{"compound": "AlMe2Cl adsorbed on Si0.5Ge0.5(100)-(2×1), with one H on each dimer atom", "system": "adsorbed without dissociation, 0.82/nm²", "method": "ωB97M-V//r²SCAN+rVV10", "remark": "not checked against measurements; one random arrangement of the alloy", "adsorption energy (against half a free [AlMe2Cl]2 molecule) [eV]": -0.02}
{"compound": "atomic O on the Ta(110) surface", "system": "1.6 O atoms/nm², most stable site", "method": "r²SCAN+rVV10 on rescaled rev-vdW-DF2 geometries", "remark": "the same calculation in rev-vdW-DF2 missed its lab check on pure metals", "adsorption energy (O taken from gaseous H2O minus H2, negative if exothermic) [eV]": -2.98}
{"compound": "AlMe3 adsorbed on α-cristobalite SiO2(101) with 4.9 Cl per nm²", "system": "adsorbed without dissociation, 0.61/nm²", "method": "rev-vdW-DF2//r²SCAN+rVV10", "remark": "not checked against measurements; at best metastable, as a reacted form is lower in r2SCAN+rVV10", "adsorption energy (against half a free Al2Me6 molecule) [eV]": 0.10}
{"compound": "atomic Cl on the Si-terminated C54-TiSi2(111) surface", "system": "axes a < b < c, 1.5 Cl atoms/nm², most stable site", "method": "RPBE on rescaled rev-vdW-DF2 geometries", "remark": "the same calculation in rev-vdW-DF2 missed its lab check on pure metals; the clean surface is partly reconstructed", "adsorption energy (Cl taken from gaseous HCl minus ½ H2, negative if exothermic) [eV]": -0.62}
{"compound": "AlCl₃ on hydroxylated α-Al₂O₃(0001) with 15.3 bridging OH per nm²", "system": "adsorbed without dissociation, 0.73/nm²", "method": "ωB97M-V//r²SCAN+rVV10", "remark": "not checked against measurements", "adsorption energy (against half a free Al2Cl6 molecule) [eV]": -1.90}
{"compound": "one CO molecule on free-standing monolayer h-BN with a triangular nine-atom hole (six B and three N) whose 9 rim atoms each carry one H", "method": "r²SCAN+rVV10", "remark": "r2SCAN+rVV10 missed its lab check on the few such cases measured", "adsorption energy (in its physisorption well on the way in, negative if bound) [eV]": -0.185, "energy relative to the free gas (in its well within the opening) [eV]": -0.185, "adsorption energy (in its physisorption well on the way out, negative if bound) [eV]": -0.124, "barrier to pass through the sheet from its deepest physisorption well [eV]": 0.185, "barrier from its well within the opening to the highest point of its way through [eV]": 0.184}
{"compound": "AlMe3 adsorbed on hydroxylated monoclinic HfO2(001), with 7.6 bridging OH per nm²", "system": "adsorbed without dissociation, 0.95/nm²", "method": "rev-vdW-DF2//r²SCAN+rVV10", "remark": "not checked against measurements", "adsorption energy (against half a free Al2Me6 molecule) [eV]": -1.02}
{"compound": "O* on Si-terminated Mo₃Si(110)", "system": "O areal density 1.5 nm⁻², minimum-energy site", "method": "BEEF-vdW on rescaled rev-vdW-DF2 geometries", "remark": "the same calculation in rev-vdW-DF2 missed its lab check on pure metals", "adsorption energy (O taken from gaseous H2O minus H2, negative if exothermic) [eV]": -0.55}
{"compound": "AlMe3 adsorbed on amorphous Si2N2O with 1.7 NH2, 3.4 OH and 3.4 NH per nm²", "system": "adsorbed without dissociation, 0.85/nm²", "method": "r²SCAN+rVV10", "remark": "not checked against measurements; one small patch, and a learned potential made the glass; the surface is metastable, as it has a lower form", "adsorption energy (against half a free Al2Me6 molecule) [eV]": -0.87}
{"compound": "slab of GaP(001)-2×2 with an adlayer of H atoms", "system": "reaction InCH3(g) → InCH3* (adsorption of a growth species), one H on each dimer, 1.18 nm² cell", "method": "rev-vdW-DF2//r²SCAN+rVV10", "remark": "not checked against measurements", "adsorption energy (negative if bound) [eV]": -0.72}
{"compound": "atomic B on the Al-terminated θ-CuAl2(001) surface", "system": "B areal density 1.4 nm⁻², minimum-energy site", "method": "rev-vdW-DF2", "remark": "this method missed its lab check on pure metals", "adsorption energy (B taken from gaseous BH3 minus 3/2 H2, negative if exothermic) [eV]": -0.15}
{"compound": "one Cl2 molecule on free-standing graphene with a six-atom hole (one ring) whose 6 rim atoms are replaced by N", "method": "HSE06-D3(BJ) on r²SCAN+rVV10 geometries", "remark": "r2SCAN+rVV10 missed its lab check on the few such cases measured", "adsorption energy (in its physisorption well, negative if bound) [eV]": -0.350, "energy relative to the free gas (in its well within the opening) [eV]": 0.303}
{"compound": "AlCl₃ adsorbed on bare 4H-SiC(112̄0)", "system": "adsorbed without dissociation, 0.93/nm²", "method": "HSE06-D3//r²SCAN+rVV10", "remark": "the same calculation in r2SCAN+rVV10 missed its lab check", "adsorption energy (against half a free Al2Cl6 molecule) [eV]": -3.25}
{"compound": "AlCl₃ on the 2×1 reconstructed Si(100) surface terminated by one H per dimer atom", "system": "adsorbed without dissociation, 0.85/nm²", "method": "RPBE-D3//r²SCAN+rVV10", "remark": "not checked against measurements", "adsorption energy (against half a free Al2Cl6 molecule) [eV]": -0.09}
{"compound": "atomic N on the Si-terminated MnP-type RhSi(011) surface", "system": "axes b < a < c, 1.3 N atoms/nm², most stable site", "method": "RPBE on rescaled rev-vdW-DF2 geometries", "remark": "the same calculation in rev-vdW-DF2 missed its lab check on pure metals", "adsorption energy (N taken from gaseous NH3 minus 3/2 H2, negative if exothermic) [eV]": 1.86}
{"compound": "AlMe2Cl adsorbed on hydroxylated wurtzite ZnO(10-10), with 3.0 terminal OH, 3.0 bridging OH and 3.0 H2O per nm²", "system": "adsorbed without dissociation, 0.75/nm²", "method": "HSE06-D3//r²SCAN+rVV10", "remark": "not checked against measurements; a bond of the surface opens", "adsorption energy (against half a free [AlMe2Cl]2 molecule) [eV]": -1.37}
{"compound": "AlCl₃ on unpassivated, bare Ru(101̄0)", "system": "adsorbed without dissociation, 1.09/nm²", "method": "rev-vdW-DF2", "remark": "the same calculation in r2SCAN+rVV10 missed its lab check", "adsorption energy (against half a free Al2Cl6 molecule) [eV]": -2.61}
{"compound": "atomic P on the Al-terminated RuAl(100) surface", "system": "1.4 P atoms/nm², most stable site", "method": "rev-vdW-DF2", "remark": "this method missed its lab check on pure metals", "adsorption energy (P taken from gaseous PH3 minus 3/2 H2, negative if exothermic) [eV]": -1.42}
{"compound": "atomic S on the Si-terminated tetragonal MoSi2(112) surface", "system": "S areal density 1.2 nm⁻², minimum-energy site", "method": "BEEF-vdW on rescaled rev-vdW-DF2 geometries", "remark": "the same calculation in rev-vdW-DF2 missed its lab check on pure metals", "adsorption energy (S taken from gaseous H2S minus H2, negative if exothermic) [eV]": -1.26}
{"compound": "one H2 molecule on free-standing monolayer 1H-MoS2 with one Mo vacancy", "method": "r²SCAN+rVV10", "remark": "r2SCAN+rVV10 missed its lab check on the few such cases measured; the molecule can also react with the sheet", "adsorption energy (in its physisorption well, negative if bound) [eV]": -0.037}
{"compound": "AlCl₃ on AlN(101̄0) with OH on all top Al sites and H on all top N sites, one per site", "system": "adsorbed without dissociation, 1.08/nm²", "method": "HSE06-D3//r²SCAN+rVV10", "remark": "not checked against measurements; the surface is metastable, as it has a lower form; a bond of the surface opens", "adsorption energy (against half a free Al2Cl6 molecule) [eV]": -1.68}
{"compound": "one Ne atom on free-standing monolayer 1H-WSe2 with two Se vacancies, one in each face and as close as they can be", "method": "rev-vdW-DF2 on r²SCAN+rVV10 geometries", "remark": "r2SCAN+rVV10 missed its lab check on the few such cases measured", "adsorption energy (in its physisorption well, negative if bound) [eV]": -0.060}
{"compound": "one Ne atom on free-standing monolayer h-BN with a triangular nine-atom hole (six B and three N) whose 9 rim atoms each carry one H", "method": "r²SCAN+rVV10", "remark": "r2SCAN+rVV10 missed its lab check on the few such cases measured", "adsorption energy (in its physisorption well, negative if bound) [eV]": -0.067, "barrier to pass through the sheet from its physisorption well [eV]": 0.028}
{"compound": "AlMe2Cl on H-terminated Ge(100)-(2×1) with one H per dimer atom", "system": "adsorbed without dissociation, 0.78/nm²", "method": "HSE06-D3//r²SCAN+rVV10", "remark": "not checked against measurements", "adsorption energy (against half a free [AlMe2Cl]2 molecule) [eV]": -0.11}